DFT results

The Be(B)–v(B) center in BN (space group F-43m) was studied in PBE0 (remark: Be_B–v_B can rearrange into a lower defect), where its pairing energy for (Be(B)-v(B))[0] formed from Be(B)[1−] + v(B)[1+] (isolated defects minus complex) equals 0.64 eV, its pairing energy for (Be(B)-v(B))[1−] formed from Be(B)[1−] + v(B)[0] (isolated defects minus complex) equals -0.09 eV and its pairing energy for (Be(B)-v(B))[2−] formed from Be(B)[1−] + v(B)[1−] (isolated defects minus complex) equals -0.56 eV.
Within HSE06 hybrid DFT, the (0001) surface of CdGeO3 ilmenite (space group R-3) (ending in Cd over 3 O, from the bulk band edges) is found to have an E_vac − E_VBM of 6.4 eV.
N(Se) in Sc4SeS5 (space group C2/m) (growth conditions giving the lowest defect formation energy) was studied in r2SCAN with HSE06 band edges (remark: further charges may be stable), where its energy of formation for net charge +1 with the electron chemical potential at the VBM equals 3.48 eV, its energy of formation for net charge 0 with the electron chemical potential at the VBM equals 2.51 eV and its energy of formation for net charge -1 with the electron chemical potential at the VBM equals 2.62 eV.
Within r2SCAN with HSE06 band edges, Mn(Hf) in CuScHfSe4 (space group Imma) is found to have a number of unpaired electrons (q = 0) of 3, a number of unpaired electrons (q = -1) of 4 and a number of unpaired electrons (q = -2) of 5.
The (010) surface of ZnMnSiO4 (space group Cmcm) (ending in half a plane of O over Zn) was studied in r2SCAN+U, where its surface energy per unit area equals 0.7 J/m².
Within r2SCAN with HSE06 band edges, N(O) in epsilon-Ag2V4O11 (on the 4i (0.32, 0, 0.36) site) (remark: further charges may be stable) is found to have a 0–0 transition energy for hole capture starting from charge state -1 of 1.05 eV, a Franck–Condon relaxation energy on hole trapping by the -1 charge state of 0.36 eV, a mean phonon energy of the q → q + 1 hole-capture transition with q = -1 of 55 meV, a lower limit on the Huang–Rhys factor for hole capture by a center of charge -1 of 6.6, a classical barrier height E_b for nonradiative h⁺ capture at q = -1 of 0.33 eV and an emission peak energy for radiative hole capture in charge state -1 of 0.69 eV.
YRhGe (100) (space group Pnma) (top layer 2 Y, then Rh and, on the other side, top layer Rh, then Ge) was studied in r2SCAN meta-GGA, where its average surface energy equals 1.63 J/m² and its average tensile surface stress (τ_11 + τ_22)/2 equals 1.9 N/m.
Within r2SCAN+rVV10 with HSE06 band edges, F(Se) in AgMgGaSe3 (space group Cm) (under growth conditions most conducive to the defect, on the 2a site at (0.5, 0, 0.72)) is found to have a formation energy for E_F in the middle of the band gap of 1.80 eV.